Crystal; Case; Theory; Remark; Result
the aqueous cleavage of the Si-Cl bond of Si(OH)3-Cl by water (helped by HF); 3 further explicit waters, etchant at 1 mol/L, direct path with no adduct; r2SCAN-D4/SMD//B3LYP-D4; this method missed its lab check; "Gibbs energy of the reactant complex relative to the separated reactants (25 °C) 13.4 kJ/mol; Gibbs energy of the transition state relative to the separated reactants (Si-O forms, Si-Cl breaks and 2 H transfers, 25 °C) 47.8 kJ/mol; Gibbs energy of the product complex relative to the separated reactants (25 °C) -23.8 kJ/mol"
low quartz (SiO2); Zn_{Si} defect, charge -1, spin 1/2, about C2 symmetry, nucleus: Si with 4 O at 1.59 to 1.63 Å, 1.59 Å from the atom with the most spin, mean of 2 alike; DD-PBE0 on HSE06 geometries; -; net spin on the atom (in its Voronoi cell) -0.001 electrons